First-principles data

## bixbyite indium oxide (space group Ia-3), complex formed by a molybdenum-on-indium substitution and a gallium-on-indium substitution ($\mathrm{Mo_{In}}$–$\mathrm{Ga_{In}}$), charge +1, spin 1, on the In site with 6 O at a mean 2.18 Å and the In site with 6 O at a mean 2.19 Å, about C1 symmetry, nucleus: In with 6 O at 2.13 to 2.27 Å, 3.33 Å from the atom with the most spin
HSE results
remark: the isotropic part lacks core polarization
Fermi contact hyperfine parameter a of ¹¹⁵In: 87.2 MHz
b(¹¹⁵In) (A∥ = a + 2b): 1.24 MHz

## monoclinic hafnium oxide, complex formed by a tantalum-on-hafnium substitution and an indium-on-hafnium substitution ($\mathrm{Ta_{Hf}}$–$\mathrm{In_{Hf}}$), charge +1, spin 1/2, about C1 symmetry, nucleus: In with 7 O at 2.11 to 2.37 Å, part of the defect, 2.2 Å from the atom with the most spin
PBEsol on HSE06 geometries results
remark: the isotropic part lacks core polarization
Fermi contact hyperfine parameter a of ¹¹⁵In: -68.7 MHz
b(¹¹⁵In) (A∥ = a + 2b): -1.11 MHz